Calculated properties

compound & symmetry & system & theory & remark & result \\
\hline
interstitial H near the interface of SiO2 on the polar faces of 4H-SiC (model 3) & - & 1.7 Å into the 4H-SiC from interface 1, the Si face, (0001), of 4H-SiC against SiO2, bonded to 1 C at charge +1, bonded to 3 Si at charge -1 & HSE06 hybrid DFT & one site in one model; a metastable level; this method missed its lab check; includes rebonding & vertical level above valence band of 4H-SiC (charge +1 to 0) 3.03 eV; relaxation energy after the vertical transition (charge +1 to 0) 0.58 eV; vertical level above valence band of 4H-SiC (charge 0 to +1) 1.69 eV; relaxation energy after the vertical transition (charge 0 to +1) 0.76 eV; mass-weighted displacement ΔQ between the charge states (+1/0) 2.5 amu^½ Å \\
polar orthorhombic (Pca21) Hf0.75Zr0.25O2 with Sc on 6.25% of the cation sites and compensating vacancies on 1.56% of the O sites & - & stress-free, one quasi-random Hf23Zr7Sc2O63 cell & HSE06 on r2SCAN+rVV10 geometries & not checked against measurements & calculated band gap (counting any defect levels) 5.09 eV \\
bare Mo(110) & - & band of the antisymmetric deformation of CH3 bonded to three Mo (2 modes per cell) at the reacting site after the step AlMe3 → AlMe2* + Me*, 1.1 nm² cell & r2SCAN+rVV10 & not checked against measurements; the product may have lower forms & infrared intensity (per cell, field normal to the surface) 1.5 km/mol \\
extra Ti atom on the surface of free-standing puckered monolayer SnSe & - & - & HSE06 hybrid DFT & a further charge may be stable; a charge is only barely stable & highest stable charge 2 e; lowest stable charge -2 e \\
amorphous multicomponent oxide with In, Ga and Zn cations in a mole ratio of 3:2:1 & - & O atom (bonded to 2 In and 1 Ga; 3.37 Å from the defect) at an O vacancy holding two H (charge 0; as two H on metals; the missing O was bonded to 1 In, 1 Ga and 1 Zn; nearest metals Ga at 1.8 Å, Zn at 1.9 Å, In at 2.2 Å, Ga at 3.2 Å and Ga at 3.5 Å) & HSE06 on r2SCAN geometries & such values missed their lab check; a learned potential made the glass & quadrupole coupling C_Q of ¹⁷O 4.81 MHz \\
pseudomorphic Al$_{0.25}$Ga$_{0.75}$As layer on a GaAs(001) substrate & - & As atom (bonded to 1 Al at 2.43 Å and 3 Ga at 2.45 to 2.46 Å; 4.0 Å from the defect's centre; 4.9 Å into the Al0.25Ga0.75As from the interface) at Ga on As's site (charge 0; spin moment 2 μB; 4.9 Å into the Al0.25Ga0.75As from the interface) in a stack & PBEsol ΔSCF on HSE06 geometries & atoms' shifts narrowly missed their lab check; one small model of the interface; the alloy is an ordered stand-in & initial-state part of the As 3d shift (relative to the same atom without the defect) -0.14 eV; final-state (screening) part of the As 3d shift (relative to the same atom without the defect) -0.04 eV \\
m-ZrO$_2$ & - & Al–C defect pair (Al$_{\mathrm{Zr}}$–C$_{\mathrm{O}}$), charge 0, spin 1/2, on the O site with 3 Zr at a mean 2.09 Å, about C1 symmetry, nucleus: O with 3 Zr at 2.03 to 2.17 Å, 2.98 Å from the atom with the most spin & HSE06 hybrid DFT & this charge is never the stable one & principal ¹⁷O hyperfine value (smallest in size) -4.58 MHz; principal ¹⁷O hyperfine value (middle in size) -4.80 MHz; principal ¹⁷O hyperfine value (largest in size) -12.2 MHz; core-polarization part of the isotropic ¹⁷O hyperfine coupling 1.88 MHz \\
alpha-Al$_2$O$_3$ & No. 167 & Ge–Zr defect pair (Ge$_{\mathrm{Al}}$–Zr$_{\mathrm{Al}}$), charge -1, spin 1/2, about C3 symmetry, nucleus: Zr with 6 O at 2.01 to 2.18 Å, part of the defect, 2.68 Å from the atom with the most spin & DD-PBE0 on HSE06 geometries & the isotropic part lacks core polarization & axial ⁹¹Zr hyperfine coupling b (A∥ = a + 2b) -7.40 MHz \\
ferroelectric orthorhombic HfO$_2$ & - & Ti–O defect pair (Ti$_{\mathrm{Hf}}$–O$_{\mathrm{i}}$), charge -1, spin 1/2, about C1 symmetry, nucleus: O with 2 Hf at 2.02 to 2.10 Å and 1 Ti at 2.14 Å, 4.0 Å from the atom with the most spin & DD-PBE0 on HSE06 geometries & this charge is never the stable one; the electron may be partly the host's own & isotropic ¹⁷O hyperfine coupling a -5.72 MHz; axial ¹⁷O hyperfine coupling b (A∥ = a + 2b) -6.17 MHz; quadrupole coupling eQVzz/h of ¹⁷O 2.50 MHz; net spin on the atom (in its Voronoi cell) 0.034 electrons \\
O vacancy near the Si(110)/nitrided SiO$_2$ interface & - & 3.4 Å into the amorphous SiO2 from interface 1, at a site bonded to 2 Si & HSE06 hybrid DFT & one site in one model; this method missed its lab check & isotropic Si-29 hyperfine coupling of the atom with the most spin (charge state +1) -1136.2 MHz \\
HfSiO$_4$ & No. 141 & La–P defect pair (La$_{\mathrm{Hf}}$–P$_{\mathrm{Si}}$), charge -1, spin 1/2, about C1 symmetry, nucleus: Si with 4 O at 1.62 to 1.63 Å, 3.29 Å from the atom with the most spin & DD-PBE0 on HSE06 geometries & this charge is never the stable one & net spin on the atom (in its Voronoi cell) 0.009 electrons \\
amorphous oxide of In and Ga in the atomic ratio 1:5 & - & Ga atom (neighbours O at 1.80, 1.83, 1.86 and 2.05 Å; nearest metal In at 3.02 Å; 2.29 Å from the defect) at an O vacancy (charge +2; the missing O was bonded to 1 In and 2 Ga; nearest metals Ga at 1.7 Å, Ga at 2.3 Å, In at 2.5 Å, Ga at 3.0 Å and Ga at 3.2 Å) & r2SCAN ΔSCF & not checked against measurements; a learned potential made the glass; without the cell's charged background, about 0.2 eV higher per unit of positive charge & core-level Ga 2p binding-energy shift (relative to its element's mean in the defect-free film) 0.06 eV \\
fluorine substituting for oxygen in amorphous InGaZnO$_4$ with a low density of 4.75 g/cm³ & - & at an O site originally bonded to Ga at 1.83 Å, In at 2.10 Å, In at 2.21 Å & HSE06 (relaxed in HSE06) & a learned potential made the glass; not checked against measurements; one site in one model & Fermi level, counted upwards from the conduction band minimum, at which the ion takes two electrons and parts into a neutral O vacancy and a distant ion (charge +1) 0.10 eV \\
Cu at the Mo(110)/TaN(0001) coincidence interface with N-terminated WC-type TaN & - & most stable site, one solute atom per 1.05 nm², matched at 15:14 surface cells, rotated by 0.4°, TaN strained by 1.4% and -0.7% & r2SCAN meta-GGA & an idealized interface, with no sites tried inside the TaN & shortest Cu-Mo distance from the solute 2.65 Å; Bader charge of the Cu solute -0.43 e; Voronoi volume of the Cu solute 15.7 Å³ \\
the gas-phase dissociative ionization e⁻ + Ti(MeCp)H3 → TiH3⁺ (rearranged) + MeCp + 2 e⁻ & - & - & CCSD(T)//ωB97X-D3(BJ) & not checked against measurements; a large triples correction & thermochemical threshold energy at 0 K 11.53 eV \\
amorphous multicomponent oxide with In, Ga and Zn cations in a mole ratio of 1:1:4 & - & metal atom (of those within 4 Å) whose 1s level changes most at interstitial H (charge +1) & r2SCAN meta-GGA & such values missed their lab check, which had only other elements; a learned potential made the glass; most sites include a lasting rearrangement of the glass & size of the quadrupole coupling C_Q of ¹¹⁵In (mean over 5 sites where that is In) 274 MHz; size of the quadrupole coupling C_Q of ¹¹⁵In (lowest of 5 sites where that is In) 218 MHz; size of the quadrupole coupling C_Q of ¹¹⁵In (highest of 5 sites where that is In) 361 MHz; scatter (1σ) of the size of the quadrupole coupling C_Q of ¹¹⁵In (over 5 sites where that is In) 56 MHz \\
Ni(tmeda)Cl$_2$ + Cl → Ni(CH$_3$N(CH$_3$)CH$_2$CHN(CH$_3$)CH$_3$)Cl$_2$ + HCl (gas-phase abstraction) & - & tmeda: tetramethylethylenediamine & ωB97X-D3(BJ) & - & Cl-H distance (new bond in the second product) 1.28 Å; Cl-H Mayer bond order (new bond in the second product) 0.99; Hirshfeld charge on the Cl in the second product -0.13 e \\
hydroxylated anatase TiO2(001), with 4.7 terminal OH per nm² & - & surface O atom (bonded to H and 2 Ti; 1.1 Å below the adsorbate-free surface's top heavy atom) beside intact adsorbed ClF3, coverage 0.78 per nm² & PBEsol ΔSCF on r2SCAN+rVV10 geometries & its lab check passed, but had no case like this; the real surface's full reconstruction is left out; partly dissociated, with a bond stretched by over 18% & core-level O 1s binding energy (from the vacuum level of the adsorbate-free surface, calibrated to one measured line) 537.19 eV; core-level O 1s binding-energy shift (relative to the substrate's own line) 1.51 eV \\
4H-SiC & - & B–vacancy defect pair (B$_{\mathrm{C}}$–V$_{\mathrm{Si}}$), on the hexagonal site of Si and the quasi-cubic site of C, net spin 0 μB at charge +3 and 1 μB at charge +2 & DD-r2SCAN & it has rearranged away from the named sites; the spin is unsure; may be a broken-symmetry spin state; one charge is never the lowest (negative U); such barriers missed their lab check, and real ones can be far lower & classical capture barrier from the configuration-coordinate curves (hole capture at charge +2) 0.12 eV; Marcus capture barrier (hole capture at charge +2) 0.15 eV \\
reaction Ru(Me-amd)2(CO)2* → Ru(Me-amd)(CO)2* + Me-amd* on Ru(0001) precovered with 3.8 NH per nm² & - & 1.59 nm² cell, Me-amd: N,N'-dimethylacetamidinate & r2SCAN+rVV10//rev-vdW-DF2 & the same calculation in rev-vdW-DF2 missed its lab check on clean surfaces' barriers; the barrier may be far too high, as the path may not begin at the reactant's lowest pose; the clean surface was searched harder than the layer; DFT didn't follow the whole path & energy of the transition state less that on the clean surface, both relative to the gas 1.32 eV \\
bare Cu(111) & - & band of the antisymmetric C-H stretch of CH3 bonded to N (2 modes per cell) at the reacting site after the step SiMe3(NMe2) → SiMe3* + NMe2*, 0.9 nm² cell & rev-vdW-DF2 & such values missed their lab check in r2SCAN+rVV10; the product may have lower forms & harmonic wavenumber (intensity-weighted mean) 2926 cm-1 \\
ordered Ga$_{0.75}$Al$_{0.25}$P & No. 215 & Ga-site B, an ordered alloy & r2SCAN meta-GGA & - & distance from the B atom to its nearest neighbour, P (charge 0) 2.06 Å; displacement of the B atom from the lattice site (charge 0) 0.01 Å \\
Sr incorporated in place of Hf in a stack of (010)-oriented monoclinic HfO$_2$ between (110)-oriented molybdenum electrodes with 5.6 additional O per nm² & - & 2.9 Å from the electrode's outer plane at interface 1, at a site bonded to 7 O, 9.4×10¹³ per cm² & r2SCAN meta-GGA & one site in one model; only its sign was checked against measurements & shift of the electron barrier (positive if the effective work function rises) 0.27 eV \\
the reaction cyclo[C(CH2CH3)(SiI)CHCHCHCH]* → (EtCp)* + SiI* on Co/Si-terminated CoSi2(110) & - & - & harmonic transition-state theory on RPBE//rev-vdW-DF2 & the barrier may be too low, as DFT didn't follow the whole path & log10 of the forward rate constant in s⁻¹ (200 °C) 4.7; log10 of the forward rate constant in s⁻¹ (300 °C) 6.2; log10 of the forward rate constant in s⁻¹ (400 °C) 7.3; log10 of the backward rate constant in s⁻¹ (300 °C, per site at unit coverages) -0.4 \\
reaction RhCp(CO)2* → RhCp(CO)* + CO* on Rh(211) precovered with 1.7 (Cp) per nm² & - & 1.78 nm² cell & harmonic transition-state theory on rev-vdW-DF2 & this method missed its lab check on clean surfaces' barriers; the layer rearranges into a higher form than its reference, and a lower one may exist; the search may have missed a lower arrangement of the layer; may be too fast, as any rise to the separated fragments isn't counted & log10 of the reaction probability per collision from the gas (300 °C, if the layer doesn't block it) 0.0 \\
amorphous Ga$_2$O$_3$ (a-Ga$_2$O$_3$) & - & Ga atom (bonded to 5 O; to 4 O without the defect; 2.38 Å from the defect) at interstitial H (charge -1; as a hydroxyl; nearest metals Ga at 2.4 Å, Ga at 2.6 Å, Ga at 2.6 Å, Ga at 2.7 Å and Ga at 2.8 Å) & LAK on r2SCAN geometries & such values missed their lab check; a learned potential made the glass; metals trap two of the electrons; includes a lasting rearrangement of the glass & quadrupole coupling C_Q of ⁷¹Ga 19.2 MHz \\
aqueous cleavage of the Ti-O bond of Ti(OH)$_3$-OSi(OH)$_3$ (a cluster model of a silicate of Ti) by acid hydrolysis with H$_3$O⁺ & - & 3 further explicit waters, etchant at 1 mol/L, hydrolysis & LC-ωPBE-D3(BJ)/SMD//B3LYP-D4 & this method missed its lab check; the metal has fewer neighbors than in many solids, so may react far more easily than its film; the metal may hold too few waters; ωB97M-V's barriers on metals are below measured ones; forms with a further bridge, which can be much lower, were left out & Gibbs energy barrier at 25 °C (largest rise from the reactants or any minimum reached first) 29.0 kJ/mol; log10 of the Eyring rate per bond in s⁻¹ (25 °C, 1 mol/L of etchant) 7.7 \\
Hf(OtBu)4 adsorbed on Si0.5Ge0.5(100)-(2×1), with one H on each dimer atom & - & coverage 0.41 per nm², intact & r2SCAN+rVV10 & one random arrangement of the alloy & net Bader charge on the adsorbate -0.03 e; vacuum level shift on adsorption -0.37 eV \\
an N vacancy near the interface of Si3N4 on the polar faces of GaN & - & 3.7 Å into the amorphous Si3N4 from interface 1, the Ga face, (0001), of GaN against Si3N4, at a site bonded to 3 Si & TASK & one site in one model; shallow levels aren't counted; a nearby site is lower; a lower state of another sort isn't counted; the defect moves or rebonds away from this site; includes a wider rearrangement of the stack; probably a metastable form & stable charge with the Fermi level at the VBM of GaN 3 e \\
wurtzite GaN with Sr on 25% of the cation sites and Zr on 25% of the cation sites & - & stress-free, one quasi-random Ga24Sr12Zr12N48 cell, uniform polarization reversal through the layered hexagonal structure & DFT (PBEsol) & the same calculation in r2SCAN+rVV10 missed its lab check; real films switch at far lower fields & intrinsic coercive field from the path's steepest slope (forward) 26.3 MV/cm; intrinsic coercive field from the path's steepest slope (backward) 19.7 MV/cm \\
p(2×1)-O/W(110) (0.5 ML, threefold hollow) & - & C atom (in C6H14N; bonded to 3 H and C; one of 4 alike) of the adsorbed product of the step SiH3(NiPr2) → SiH3* + NiPr2*, coverage 0.88 per nm² & RPBE ΔSCF on r2SCAN+rVV10 geometries & its lab check passed, but had no case like this; the product may have lower forms & core-level C 1s binding energy (from the Fermi level, calibrated to one measured line) 284.40 eV \\
wurtzite GaN & - & Cd–F defect pair (Cd$_{\mathrm{Ga}}$–F$_{\mathrm{i}}$), charge -1, spin 1/2, about C1 symmetry, nucleus: Ga with 4 N at 1.94 to 1.96 Å, 1.96 Å from the atom with the most spin & r2SCAN on HSE06 geometries & - & quadrupole coupling eQVzz/h of ⁶⁹Ga 15.7 MHz; net spin on the atom (in its Voronoi cell) -0.007 electrons \\